Simulation summary

| crystal | case | functional | remark | reaction energy relative to isolated adsorbed species, without coadsorbate interactions [eV] |
|---|---|---|---|---|
| reaction Al(acac)* → Al* + acac* on Al-terminated NiAl(100) | acac: acetylacetonate | RPBE//rev-vdW-DF2 | this method puts whole depositions too far uphill | -0.70 |